Compound & Symmetry & Case & Functional & Remark & Cell volume per atom [Å^3/atom] \\
\hline
CaTaVO6 & Cm & - & GGA-PBEsol & doubtful & 16.1 \\
stannite copper manganese tin selenide & - & -1% isotropic strain within the (001) plane & HSE & - & 24.0 \\
AlKSeTe & I2$_{1}$2$_{1}$2$_{1}$, #24 & - & GGA-PBEsol & - & 31.8 \\
HgNa$_{2}$Se$_{2}$ & I4/mmm, #139 & +0.8% isotropic strain within the (001) plane & GGA-PBEsol & - & 29.5 \\
ordered Zn$_{0.75}$Hg$_{0.25}$S$_{0.5}$Se$_{0.5}$ & C2, #5 & - & Stillinger-Weber (force field) & - & 22.6 \\
TaCuAg$_{2}$Te$_{4}$ & P-42m, #111 & under 6 GPa pressure & rev-vdW-DF2 & - & 26.3 \\
ordered Hf$_{0.25}$Zr$_{0.75}$N & Pmmm, #47 & - & r²SCAN & - & 11.9 \\
Sn$_{3}$Ag & P4/mmm, #123 & - & HSE & - & 24.5 \\
ordered Mg$_{0.75}$Zn$_{0.25}$O & Cmmm, #65 & -2% isotropic strain within the (001) plane & GGA-PBEsol & - & 9.2 \\
In$_{3}$Sc$_{2}$La & P4/mmm, #123 & - & GGA-PBEsol & - & 24.1 \\
GaK$_{4}$I$_{5}$ & I4, #79 & - & GGA-PBEsol & - & 41.2 \\
aluminum monoxycarbide (Al$_{2}$CO) & P-4m2, #115 & - & LDA & - & 10.9 \\
GeTe2 & P-3m1 & - & optB88-vdW & - & 28.7 \\
PtHf$_{2}$S$_{6}$ & P-3m1, #164 & under uniaxial strain of +2% in the [11-20] direction & rVV10 & - & 21.8 \\
In$_{3}$Gd$_{2}$La & P4/mmm, #123 & - & r²SCAN & - & 27.9 \\
W$_{5}$NbTa$_{2}$ & Pmm2, #25 & - & MS-B86bl & - & 16.7 \\